Simulation summary

Within HSE06, F6 Li3 Y1 (Pmn2_1, #31) is found to have a calculated energy gap of 9.2 eV.
Within r2SCAN, In1 Nb1 (P4/nmm, #129) is found to have an E_f of 0.0 eV/atom.
F8 I1 Sc3 (P4/mmm, #123) was studied in r2SCAN, where its atomic volume equals 19 Å3/atom.
L21 Cu2ZnAl (Fm-3m) was studied in anisotropic Eliashberg theory in PBEsol, where its critical temperature within the anisotropic Migdal–Eliashberg formalism equals 0.0 K.
TlI (Cmcm) was studied in r2SCAN, where its optical permittivity ε_opt equals 6.39. Experiment gives TlI (Cmcm) an electronic permittivity of 7.7 (square of refractive index, labelled sodium D line).
LaNiAl4Ge2 (R-3m) was studied in r2SCAN, where its ρ_calc equals 4.80 g/cm^3, its energy above the convex hull of competing phases equals -25 meV per atom, its atomization energy per atom equals 4.41 eV/atom and its density of states at the Fermi level equals 0.18 per eV per atom.
Within HSE06+D3, YBr3 (yttrium bromide) (Cmcm, #63) is found to have a calculated energy gap of 3.7 eV.
Within r2SCAN, for the best-conducting or the mean polarisation, ZrWRe2 (Fm-3m) is found to have an Epl of the lowest plasmon mode (best-conducting or average polarization) of 15.24 eV.
Within phonons alone in PBEsol, at 300 K, Co1 P1 Pt1 (P4/nmm, #129) is found to have an electron MFP at 300 K of 13.4 nm.
Na1 Nb2 Te4 (P3m1, #156) was studied in vdW-DF3-opt2, where its ρ_calc equals 6.35 g/cm^3, its energy above the convex hull of competing phases equals 43 meV per atom and its density of states at the Fermi level equals 0.63 per eV per atom.
Within r2SCAN+rVV10, Hg2 Se4 Sn1 (I-4, #82) is found to have a ρ_calc of 7.05 g/cm^3, an energy above the convex hull of competing phases of 12 meV per atom and an atomization energy per atom of 2.57 eV/atom. Experiment gives it a density of 7.03 g/cm³ (thiogallate (defect chalcopyrite)).
As1 Ca2 Te4 Tl1 (Cmmm, #65) was studied in r2SCAN+rVV10, where its ρ_calc equals 5.80 g/cm^3 and its atomization energy per atom equals 3.48 eV/atom.
Br4 Cd1 I2 In4 (P4/mnc, #128) was studied in r2SCAN, where its electronic contribution to the dielectric constant from r2SCAN equals 6.63.
TaOCl2 (tantalum oxide dichloride) (C2/m, #12) was studied in r2SCAN+D4, where its wavenumber of the softest optical phonon equals 64 cm⁻¹, its highest phonon frequency at Γ with the non-analytical term correction equals 864 cm⁻¹, its total hyperbolic bandwidth equals 589 cm⁻¹ and its lowest IR-active phonon frequency equals 93 cm⁻¹.
Sc2O2S (scandium oxysulfide) (P6_3/mmc, #194) was studied in HSE06, where its calculated energy gap equals 3.2 eV.
Lu1 Mg1 Pd2 (R-3m, #166) was studied in r2SCAN, where its net magnetization equals 0.0 μB per atom.
B4 Gd1 Nd3 O12 (P1, #1) was studied in r2SCAN, where its atomic volume equals 12 Å3/atom.
Within HSE06, KAcSn2O6 (R32) is found to have a calculated energy gap of 3.1 eV.
Within PBEsol, Au2 In2 Li3 Na1 (P-4m2, #115) is found to have a ρ_calc of 7.79 g/cm^3 and a density of states at the Fermi level of 0.34 per eV per atom.
K1 Sc1 Te4 Zn2 (C2/m, #12) was studied in r2SCAN, where its ρ_calc equals 4.67 g/cm^3, its energy above the convex hull of competing phases equals 50 meV per atom and its atomization energy per atom equals 3.09 eV/atom.
Within r2SCAN, Ti3S4 (P63/m) is found to have a spectral width of the transparent region above the lowest plasmon frequency of 0.00 eV, a photon-energy span of the hyperbolic band of 0.00 eV, a C* of 5, a L* value of 67, a CIE a* of -3 and a b* of 3.
K1 Na2 O4 Ta1 (P2/c, #13) was studied in r2SCAN, where its net magnetization equals 0.0 μB per atom.
Ag2ZnP2O7 (silver zinc pyrophosphate) (P4_2/mnm, #136) (gap: own, wavelength: 486, thickness: 500) was studied in r2SCAN with independent particles and r2SCAN's gap, at long wavelengths, where its zero-frequency IPA refractive index n(0) equals 1.78 and its Δn(ω→0) in the IPA equals 0.014.
B1 Ge3 Mo2 Zr3 (P6_3/mcm, #193) was studied in a learned potential, quasi-harmonic to first order, on a structure that the potential relaxed and DFT didn't, where its orientationally averaged coefficient of linear thermal expansion α at 300 K from a machine-learned interatomic potential equals 7.2 10⁻⁶/K, its average coefficient of linear thermal expansion between 300 and 1000 K from a machine-learned interatomic potential equals 7.7 10⁻⁶/K, its thermodynamic Grüneisen parameter at 300 K computed with a machine-learned interatomic potential equals 1.66, its thermal pressure coefficient at 300 K from a machine-learning potential equals 3.85 MPa/K, its MLIP-predicted coefficient of thermal expansion αa at 300 K equals 6.8 10⁻⁶/K and its b-axis CTE at 300 K (ML potential) equals 6.8 10⁻⁶/K.
rosiaite-type strontium metaantimonate (temperature: 300) was studied in Boltzmann equation in PET-MAD, on a structure that the potential relaxed and DFT didn't, where its orientationally averaged κph at T = 300 K from the BTE with MLIP force constants equals 10.51 W/m-K, its κL along the highest-κL direction (BTE, MLIP, 300 K) equals 13.34 W/m-K, its lattice thermal conductivity along the least conductive direction at 300 K (BTE, machine-learned potential) equals 4.85 W/m-K, its MLIP-based Boltzmann-transport lattice thermal conductivity anisotropy (highest/lowest direction) at 300 K equals 2.75, its Tr(κL)/3 of the isotope-pure crystal at 300 K from the phonon Boltzmann equation with an ML interatomic potential equals 10.57 W/m-K and its average phonon broadening relative to mode frequency at 300 K from the BTE with a machine-learning force field equals 0.9 %.
H2 K1 Na1 (R-3m, #166) was studied in r2SCAN+rVV10, where its net magnetization equals 0.0 μB per atom.
Within r2SCAN, Cd1 In1 Rh2 (Fm-3m, #225) is found to have an atomic volume of 16 Å3/atom.
As2 Be2 Sr1 (P-3m1, #164) (temperature: 300, grain: 50) was studied in Boltzmann equation in PET-MAD, on a structure that the potential relaxed and DFT didn't, where its ratio of coherences' conductivity κC to total lattice thermal conductivity at 300 K (Boltzmann equation, machine-learned force field) equals 1 %, its four-phonon scattering rate normalized to the total rate for heat-carrying phonons at 300 K (BTE with MLP force constants) equals 14 %, its mean free path above which phonons carry half of the heat at 300 K (Boltzmann transport, machine-learned potential) equals 43.7 nm and its direction-averaged κL for 50 nm grains at 300 K from the phonon BTE with an MLIP equals 9.48 W/m-K.
Within r2SCAN+D4, WO2Cl2 (tungsten dichloride dioxide) (Fmm2, #42) is found to have a net magnetization of 0.0 μB per atom.
KSeO2F (potassium fluoroselenite) (P2_1/m, #11) was studied in HSE06, where its calculated energy gap equals 5.2 eV.
F3 Ra2 Sb1 Te2 (Aem2, #39) was studied in rev-vdW-DF2, where its net magnetization equals 0.0 μB per atom.
Cs3 S3 Si1 (C2/m, #12) was studied in r2SCAN+rVV10, where its net magnetization equals 0.0 μB per atom.